DFT results

Task: estimate the DFT-PBE result for RuPtNi2Si4 (Pm) (+3% uniaxial strain along [100], other dimensions held).
Answer: mean distance to the nearest neighbour 2.374 Å, shortest distance from Pt to its first shell of neighbours 2.413 Å and longest distance from Pt to its first shell of neighbours 2.940 Å

Q: What does AM05 give for Co<sub>3</sub>Cu (No. 139) (+1.6% biaxial strain in the (110) plane)?
A: The magnetic moment is 1.24 μB per atom.

Q: What does DFT-PBE give for LaMnAu<sub>2</sub> (No. 123) (+1% biaxial strain in the (001) plane)?
A: The density of states within about 0.2 eV of the Fermi level is 0.677 states/eV per atom, the mean Fermi velocity is 4.264 10⁵ m/s, the spin polarisation near the Fermi level is -28.09 % and the largest spin moment on one atom is 3.959 μB.

Task: estimate the DFT-PBE result for cubic BaZrO3 (Pm-3m).
Answer: lowest optical phonon at the zone centre (negative if imaginary) 93.83 cm⁻¹

Task: estimate the DFT-PBE result for Li<sub>2</sub>InCl<sub>5</sub> (No. 87).
Answer: calculated band gap 2.75 eV

Task: estimate the GW (G0W0@PBE) result for AlSb (F-43m) (+1.6% biaxial strain in the (001) plane, other dimensions held).
Answer: calculated smallest direct gap 2.029 eV
As measured, unstrained AlSb (zincblende, F-43m) has a smallest direct gap of 2.22 eV.

Task: estimate the DFT-PBE result for ordered Sn<sub>0.375</sub>Si<sub>0.625</sub> (No. 15) (-1.2% uniaxial strain along [100]).
Answer: calculated smallest direct gap 0.619 eV

Task: estimate the r2SCAN+rVV10 result for GaBNP (No. 156) (at 2 GPa).
Answer: density of states within about 0.2 eV of the Fermi level 0.142 states/eV per atom and mean Fermi velocity 12.12 10⁵ m/s

Q: What does DFT-PBEsol give for Cr2MnSb3 (P-3m1) (+1% biaxial strain in the (0001) plane, other dimensions held)?
A: The magnetic moment is 1.35 μB per atom.

Q: What does HSE06+D3(BJ) give for CdSn<sub>5</sub>O<sub>6</sub> (No. 8) (+1.5% uniaxial strain along [100])?
A: The calculated band gap is 0.90 eV.

Task: estimate the DFT-PBE result for CaPtCdSn (No. 38) (+3% biaxial strain in the (010) plane, other dimensions held).
Answer: density of states within about 0.2 eV of the Fermi level 0.360 states/eV per atom

Task: estimate the DFT-HSE06 result for Cs2LiVS4 (Fddd).
Answer: calculated band gap 2.65 eV

Task: estimate the DFT-PBE result for ordered Hf<sub>0.25</sub>Ti<sub>0.75</sub>Si (No. 11) (P21/m order with 40% unlike pairs).
Answer: volume 15.5 Å³ per atom

Task: estimate the DFT-HSE06 result for a freestanding sheet of IrNbS<sub>4</sub> (on the lattice of TaNbS4).
Answer: calculated band gap 0.90 eV

Task: estimate the PBE+U result for NaInW<sub>2</sub>O<sub>8</sub> (sodium indium tungstate) (No. 3) (on the lattice of CuInW2O8) (remark: doubtful).
Answer: electron effective mass 2.43 electron masses

Q: What does PET-OMAD-S (machine-learned potential) give for ordered Ge<sub>0.125</sub>Si<sub>0.875</sub> (No. 160) (-4.5% biaxial strain in the (0001) plane)?
A: The energy relative to the unstrained cell is 51.11 meV/atom and the mean in-plane stress, positive in tension is -9.421 GPa.

Q: What does DFT-PBEsol give for SrNb<sub>2</sub>O<sub>6</sub> (strontium metaniobate) (No. 123) (+1.5% biaxial strain in the (001) plane) (remark: without LO-TO splitting)?
A: The highest zone-center phonon is 863 cm⁻¹.

Q: What does DFT-PBEsol give for L10 PtPd (P4/mmm) (-1% biaxial strain in the (001) plane)?
A: The strain normal to the (001) plane is 1.441 %.

Q: What does RPBE+D3 give for matlockite-type bismuth oxyiodide?
A: The calculated smallest direct gap is 1.916 eV.
Experimentally, it has a smallest direct gap of 1.94 eV (298 K, optical absorption).

Q: What does DFT (LDA) give for TiCo (No. 221) (-0.75% biaxial strain in the (001) plane)?
A: The density of states within about 0.2 eV of the Fermi level is 1.370 states/eV per atom, the mean Fermi velocity is 3.137 10⁵ m/s and the largest spin moment on one atom is 0.000 μB.

Task: estimate the DFT-PBE result for HfZr3N4 (Cmmm).
Answer: lattice constant a 6.482 Å, lattice constant b 9.166 Å, lattice constant c 3.238 Å, density 8.773 g/cm³ and mean distance to the nearest neighbour 2.273 Å

Task: estimate the DFT-PBE result for Li<sub>2</sub>Co<sub>3</sub>B (No. 212).
Answer: calculated gap between filled and empty bands at the mesh's k-points, which can be wider than the band gap (0 if under 0.1 eV) 0.00 eV

Task: estimate the DFT (LDA) result for SrPbCl<sub>4</sub> (No. 166).
Answer: bulk modulus 48 GPa

Q: What does r2SCAN+D4 give for SiO<sub>2</sub> (silica) (No. 180) (-1% biaxial strain in the (11-20) plane)?
A: The electron effective mass is 0.53 electron masses.
In the lab, SiO2 (amorphous) shows an electron mass of 0.5 m_e (film, tunnelling effective mass, thermally grown thin oxide, Fowler-Nordheim tunnelling).

Task: estimate the DFT-PBEsol result for In<sub>3</sub>BN<sub>4</sub> (No. 6).
Answer: calculated smallest direct gap 0.152 eV

Q: What does DFT-PBEsol give for MgInAlO4 (Imma) (+2% uniaxial strain along [001])?
A: The longest distance from Al to its first shell of neighbours is 1.983 Å and the mean transverse strain is -0.733 %.

Q: What does DFT-PBE give for HfZr<sub>4</sub>TiN<sub>6</sub> (No. 8) (-2.4% biaxial strain in the (100) plane)?
A: The calculated band gap is 0.00 eV.

Q: What does PBEsol+U give for HfZrSi<sub>2</sub>O<sub>8</sub> (No. 82)?
A: The calculated smallest direct gap is 4.325 eV.

Task: estimate the rev-vdW-DF2 result for BaSrTi<sub>2</sub>O<sub>6</sub> (BST50) (No. 123) (at 6 GPa) (remark: doubtful).
Answer: hole mass (harmonic mean over directions) 1.135 m_e

Q: What does rev-vdW-DF2 give for YScInN3 (I4mm) (-2% biaxial strain in the (100) plane)?
A: The hole mass (harmonic mean over directions) is 0.402 m_e.

Q: What does PBE+U give for Mn<sub>3</sub>Fe<sub>2</sub>TiO<sub>8</sub> (No. 12)?
A: The volume is 11.7 Å³ per atom.

Task: estimate the WC result for HfN (hafnium nitride) (No. 194).
Answer: density of states within about 0.2 eV of the Fermi level 0.353 states/eV per atom